RbK4CuO2Te (P4/mmm) / GGA-PBEsol / conduction-band effective mass 0.60 mₑ
W2Mo2Te7Se (#6) / rev-vdW-DF2 / conduction-band effective mass 0.96 mₑ
Sr3CdC4N8 (#166) / GGA-PBEsol / conduction-band effective mass 0.58 mₑ
Na2LiWO3F3 (#146) / r2SCAN+D3(BJ) / conduction-band effective mass 3.28 mₑ